First-principles data

ordered Rb₀.₅Na₀.₅BiO₂ in No. 5
functional: DFT-r2SCAN
mass density: 6.06 g/cm³
cohesive energy of the solid: 3.65 eV/atom

lanthanum diantimonide (LaSb₂) in No. 129
functional: DFT-r2SCAN
mass density: 6.81 g/cm³
energy relative to competing phases: 146 meV atom⁻¹
cohesive energy of the solid: 3.90 eV/atom
N(EF): 0.85 per eV per atom

Ti₂Fe₂Co₂InSn in No. 166
functional: DFT-r2SCAN
mass density: 8.18 g/cm³
energy relative to competing phases: 95 meV atom⁻¹
cohesive energy of the solid: 4.42 eV/atom
N(EF): 0.53 per eV per atom

beta-silver bismuth selenide
functional: r²SCAN+D4
mass density: 8.05 g/cm³
energy relative to competing phases: -7 meV atom⁻¹
expt.: AgBiSe2 (P-3m1): density = 7.95 g/cm³ (300 K, X-ray density)

potassium tetrachloroborate (KBCl₄) in No. 9
functional: DFT-PBE
mass density: 1.80 g/cm³
energy relative to competing phases: -34 meV atom⁻¹
cohesive energy of the solid: 3.51 eV/atom

RbAg₃Cd(CN)₆ in No. 149
functional: DFT-r2SCAN
mass density: 3.15 g/cm³
energy relative to competing phases: 312 meV atom⁻¹
cohesive energy of the solid: 4.78 eV/atom

calcium ferrate(IV) (CaFeO₃) in No. 62
functional: r²SCAN+U
mass density: 4.46 g/cm³
N(EF): 0.06 per eV per atom

ordered Na₀.₅Li₀.₅NbO₃ in No. 10
functional: DFT-PBE
mass density: 4.27 g/cm³
cohesive energy of the solid: 5.98 eV/atom

La2TiN2S2 in Fmm2
functional: r²SCAN+rVV10
mass density: 5.66 g/cm³
energy relative to competing phases: -39 meV atom⁻¹
cohesive energy of the solid: 6.36 eV/atom

CuCrO(PO₄) in No. 15
functional: DFT-r2SCAN
mass density: 4.36 g/cm³
cohesive energy of the solid: 5.14 eV/atom

ZnGeTe₂ in No. 62
functional: r²SCAN+D4
mass density: 5.68 g/cm³
energy relative to competing phases: 75 meV atom⁻¹

NaHoO₂ in No. 160
functional: DFT-r2SCAN
mass density: 6.53 g/cm³
energy relative to competing phases: 88 meV atom⁻¹

TiV₂B₂C in No. 59
functional: DFT-r2SCAN
mass density: 5.37 g/cm³
energy relative to competing phases: 30 meV atom⁻¹
cohesive energy of the solid: 6.58 eV/atom
N(EF): 0.30 per eV per atom

SrLu₂MgO₅ in No. 63
functional: DFT-r2SCAN
mass density: 7.61 g/cm³
cohesive energy of the solid: 6.35 eV/atom

K₂Ag₂GeS₄ in No. 70
functional: DFT-PBE
mass density: 3.49 g/cm³
energy relative to competing phases: -16 meV atom⁻¹
cohesive energy of the solid: 3.21 eV/atom

Mn2GeRuO6 in R-3
functional: r²SCAN+U
mass density: 5.87 g/cm³
energy relative to competing phases: 33 meV atom⁻¹

MnBr2 in P-3m1
functional: r²SCAN+U+rVV10
mass density: 4.52 g/cm³
energy relative to competing phases: 34 meV atom⁻¹
expt.: MnBr2 (CdI2 type, P-3m1): density = 4.385 g/cm³ (298 K, pycnometry in toluene)

SnBrCl in No. 38
functional: optB86b-vdW
mass density: 4.53 g/cm³

MnCr₃N₄ in No. 187, no spin
functional: DFT-PBE
mass density: 6.92 g/cm³
cohesive energy of the solid: 5.07 eV/atom
N(EF): 0.68 per eV per atom

Na₉Sm₆NbO₁₆ in No. 10
functional: DFT-r2SCAN
mass density: 5.35 g/cm³
energy relative to competing phases: 31 meV atom⁻¹

YCo₄B₄ in No. 137
functional: DFT-r2SCAN
mass density: 7.06 g/cm³
energy relative to competing phases: 17 meV atom⁻¹
N(EF): 0.29 per eV per atom

UON in No. 62
functional: DFT-r2SCAN
mass density: 12.23 g/cm³
energy relative to competing phases: 196 meV atom⁻¹
cohesive energy of the solid: 6.79 eV/atom

Fe₂TeF₄ in No. 139
functional: r²SCAN+U
mass density: 3.12 g/cm³
energy relative to competing phases: 363 meV atom⁻¹

LiV₂O₅ in No. 12
functional: r²SCAN+U
mass density: 3.47 g/cm³
energy relative to competing phases: 59 meV atom⁻¹